Calculated properties

crystal & case & method & result \\
\hline
reactant-side complex on the gas-phase pathway from Al(CH$_{3}$)$_{3}$ + B(OH)(OSiH$_{3}$)$_{2}$ to Al(OB(OSiH$_{3}$)$_{2}$)(CH$_{3}$)$_{2}$ + CH$_{4}$ & singlet; second reactant: a molecular model of boron's hydroxyl; surface modeled: silica & ωB97X-D3(BJ) & relative entropy at 298 K and 1 bar (vs. separated reactants) -184.5 J/(mol K); bond length d_Al–O of the additional bond between the two reacting species 2.04 Å; Mayer bond order for the additional inter-reactant Al-O bond 0.37; total Hirshfeld charge of the reactant 1 fragment -0.19 e \\
reactant-side complex (gas-phase ligand exchange, WO$_{2}$Cl$_{2}$ + AlI$_{3}$ → WO$_{2}$ClI + AlClI$_{2}$) & calculated as a singlet & ωB97X-D3(BJ) & relative entropy at 298 K and 1 bar (vs. separated reactants) -173.6 J/(mol K); bond length d_O–Al of the additional bond between the two reacting species 1.79 Å; Mayer bond order for the additional inter-reactant O-Al bond 0.80; total Hirshfeld charge of the reactant 1 fragment -0.05 e \\
reactant complex of the gas-phase abstraction Pt(MeCp)(CH3)3 + OH → Pt(MeCp)(CH2)(CH3)2 + H2O & calculated as a doublet & ωB97X-D3(BJ) & relative entropy at 298 K and 1 bar (vs. separated reactants) -132.4 J/(mol K); total Hirshfeld charge of the reactant 1 fragment 0.03 e; spin density summed over the first reactant's atoms 0.04 \\